Calculations on the (11-20) surface of AlB2-type VB2 in P6/mmm (9.0 Å film) with DFT-PBE yield an E$_{surf}$ of 3.15 J m⁻². With DFT (LDA), we obtain for the (100) face of tetragonal HfO$_{2}$ (7.2 Å thick film) (remark: doubtful: it includes the strain energy of another functional's geometry) an E$_{surf}$ of 1.43 J m⁻². Calculations on the (010) face of diaspore (HAlO$_{2}$) in #62 (5.7 Å thick film) with MACE-MPA-0+D3(BJ) (machine-learned potential) yield an E$_{surf}$ of 1.65 J m⁻². When HAlO2 (boehmite, Cmcm) is measured, the mean surface energy is 0.5 J/m². With DFT (LDA), we obtain for the (001) surface of AgCuF4 in P21/c (5.3 Å film) an E$_{surf}$ of 0.30 J m⁻². Calculations on the (101) face of NiRu in #123 (4.2 Å thick film) with SevenNet-l3i5 (machine-learned potential) yield an E$_{surf}$ of 1.61 J m⁻². Calculations on the (11-20) face of AlB2-type LuB$_{2}$ in #191 (11.3 Å thick film) with MACE-MPA-0 (machine-learned potential) yield an E$_{surf}$ of 2.52 J m⁻². Calculations on the (11-20) face of NiFe in #187 (4.9 Å thick film) with DFT-PBEsol yield an E$_{surf}$ of 2.63 J m⁻². With DFT-PBEsol, we obtain for the (010) face of BaN$_{2}$ in #15 (6.5 Å thick film) an E$_{surf}$ of 0.62 J m⁻².